bare W(100) surface, one impact of a neutral 8 eV He atom, incident along the normal, on a line that passes 0.90 Å from W at the top and 1.31 Å from W 1.5 Å below the top, slab at 0 K | r2SCAN molecular dynamics (remark: one trajectory, not a mean) | maximum penetration depth of He below the topmost surface atom (negative if above it): -0.81 Å | shortest distance reached between the projectile and any tungsten atom: 1.32 Å | energy of the most energetic W recoil in the target: 0.32 eV